DFT results

According to r2SCAN+rVV10, a C atom (bonded to H and 2 C; one of 5 alike) of intact adsorbed aniline on (111)-oriented bixbyite In₂O₃ with a bare surface (adsorbed at a surface density of 0.56 × 10¹⁴ per cm²) has a C-H bond distance of 1.09 Å, a shortest C–C bond of 1.39 Å, a C-C bond length (max) of 1.40 Å and a perpendicular height above the outermost heavy atom of the adsorbate-free substrate of 1.7 Å.
According to r2SCAN with semicore states, an O atom (bonded to 3 Ga at 1.86 to 2.07 Å) in amorphous In-Ga-Zn oxide (In:Ga:Zn = 1:4:1) (defect-free, quenched sample 4) (remark: such values missed their lab check; a learned potential made the glass) has a ¹⁷O quadrupolar coupling constant C_Q of 5.70 MHz.
At the r2SCAN on HSE06 geometries level, the point defect Ta_Si in zinc-blende SiGe (ordered alloy, charge -1, total spin 1, pseudo-Td) shows an integrated spin density summed over all Ge sites of 0.34 electrons, an integrated spin density summed over all Si sites of 0.33 electrons and an integrated spin density summed over all Ta sites of 1.33 electrons.
According to PBEsol ΔSCF on r2SCAN+rVV10 geometries, an N atom (bonded to C and W, and to Ru of the surface) of intact adsorbed W(NtBu)2(NMe2)2 on clean Ru(0001) surface (adsorbed at a surface density of 0.63 × 10¹⁴ per cm²) (remark: its lab check passed, but had no case like this; partly dissociated, with a bond stretched by over 18%; at best metastable, as a reacted form is lower) has a N 1s core-level binding energy (CLBE, Fermi-level reference, aligned to one measured peak) of 397.34 eV.
At the hybrid DFT (HSE06) level, S on Si's site next to S on Si's site in diamond cubic Si (Fd-3m) (charge +1, spin 1/2, about D3d symmetry, nucleus: Si with 4 Si at 2.35 to 2.37 Å, 3.8 Å from the atom with the most spin, mean of 12 alike) (remark: probably depends on the cell's size; sensitive to the k-mesh; the isotropic part lacks core polarization) shows a smallest-magnitude principal value of the ²⁹Si hyperfine tensor of -11.6 MHz, a middle principal silicon-29 HFC value by magnitude of -12.3 MHz and a largest-magnitude principal value of the ²⁹Si hyperfine tensor of -13.5 MHz.
According to DFT (r2SCAN), wurtzite GaN alloyed with Lu at 33.3% of the cation sites ((0001) film, biaxial strain ε = -2%, one quasi-random cation arrangement in a Ga₃₂Lu₁₆N₄₈ cell) (remark: the same calculation in HSE06 missed its lab check) has a calculated band gap Eg (counting any defect levels) of 2.57 eV.
At the HSE06-D3(BJ)//r2SCAN+rVV10 level, the reaction O-H* + In(NMe2)3 → O-In(NMe2)2* + HNMe2 (first ligand exchange) on hydroxylated β-Ga₂O₃(010) surface (5.8 terminal OH nm⁻², 5.8 bridging OH nm⁻²) (lateral cell area of 1.37 nm²) (remark: not checked against measurements; a more strongly bound state lies off this path) shows an adsorption energy before reaction (negative if bound) of -2.14 eV.
According to HSE06 ΔSCF on r2SCAN+rVV10 geometries, a C atom (bonded to H, N and C) of intact adsorbed pyrrole on hydroxyl-covered monoclinic ZrO₂(1̄11) with a bridging OH density of 4.5 × 10¹⁴ cm⁻² (adsorbed at a surface density of 0.75 × 10¹⁴ per cm²) (remark: its lab check passed, but had no case like this) has a C 1s core-level binding energy (CLBE, from the surface's pre-adsorption vacuum level, aligned to one measured peak) of 290.07 eV.
According to RPBE at r2SCAN's lattice, Sc_Si-Fᵢ in 4H-SiC (4H polytype, 0 charge state, C1 symmetry) has a d(F–C) at the defect of 1.445 Å.
According to hybrid DFT (HSE06), Sn_Hf-Cuᵢ in monoclinic HfO₂ (charge 0, spin 1/2, about C1 symmetry, nucleus: O with 2 Hf at 2.02 to 2.10 Å and 1 Sn at 2.15 Å, 2.15 Å from the atom with the most spin) (remark: this charge is never the stable one) has a smallest-magnitude principal value of the ¹⁷O hyperfine tensor of -72.3 MHz, a ¹⁷O A-tensor eigenvalue of intermediate magnitude of -72.5 MHz, a ¹⁷O HFC principal value Aii (greatest in magnitude) of -109 MHz and a core-polarization contribution to the ¹⁷O isotropic hyperfine coupling constant of 9.13 MHz.
At the DFT (r2SCAN) level, Al_Zr-C_O in hafnium zirconium oxide HfZrO₄ (Pc, monoclinic) (polar orthorhombic phase, Hf and Zr in alternate (001) planes, charge +3, at a 3-fold site of O, C1 symmetry, local vibrational mode: the 2nd highest of 3, an asymmetric O-C-O stretch) shows a fractional contribution of the defect's carbon atom to the kinetic energy of the mode of 0.67, a fraction of the mode's kinetic energy on one O atom 1.31 Å from the defect C atom of 0.23 and a fraction of the mode's kinetic energy on one O atom 1.29 Å from the defect C atom of 0.09.
According to PBEsol on r2SCAN geometries, amorphous Ta₄₀W₃₅Si₂₅ with one Ta atom replaced by Si (site-averaged) (remark: not checked against measurements; a learned potential made the glass; only 2 sites gave a value) has a substitution energy with bulk Si and bulk Ta as reference states of 0.65 eV.